Computed values

Li4TiSnO6 in C2, no. 5
functional: r²SCAN
minimum titanium–oxygen bond distance d_min: 1.95 Å
minimum tin–oxygen bond distance d_min: 2.06 Å
minimum lithium–oxygen bond distance d_min: 2.07 Å

Cs3CeAc3S8 in R-3m, no. 166
functional: HSE06
calculated energy band gap: 2.5 eV

ScTaSbO6 in P42nm, no. 102, 121Sb Mössbauer parameters
functional: r²SCAN
Sb isomer shift relative to InSb: -0.86 mm/s
Sb quadrupole interaction eQV_zz: -1.49 mm/s
EFG V_zz (Sb): 3.40 ×10²¹ V/m²
quadrupole asymmetry parameter for antimony: 0.44

SrAg2O2 in I41/amd, no. 141
functional: r²SCAN
average partial charge on silver by Bader partitioning: 0.42 e
average partial charge on strontium by Bader partitioning: 1.59 e
average partial charge on oxygen by Bader partitioning: -1.22 e

TlCrGeS3 in P21/m, no. 11
functional: HSE06
calculated smallest valence-to-conduction band separation at the same k-point: 1.12 eV

marcasite-type OsTe2
functional: r²SCAN
bulk modulus divided by modulus of rigidity: 1.52
longitudinal elastic wave velocity (v_l): 4.79 km s⁻¹
transverse elastic wave velocity v_t: 2.84 km s⁻¹
average elastic wave velocity v_m: 3.14 km s⁻¹
Debye temperature: 328 K
amorphous limit of the lattice thermal conductivity: 0.72 W m⁻¹ K⁻¹

Zr2CuAl4 in Cmcm, no. 63
functional: r²SCAN
minimum copper–aluminum bond distance d_min: 2.45 Å
Al–Al nearest-neighbor distance: 2.59 Å
minimum zirconium–copper bond distance d_min: 2.87 Å

MnIn2Se3S in P1
functional: r2SCAN+rVV10
density of states effective mass for electrons: 0.23 m_0
effective DOS N_c (T = 300 K): 2.8e+18 per cm³
energy difference from the first conduction band to the next with the same spin: 0.77 eV
hole mass: 1.3 m_0
hole density-of-states effective mass: 2.3 m_0
N_v at room temperature: 8.5e+19 per cm³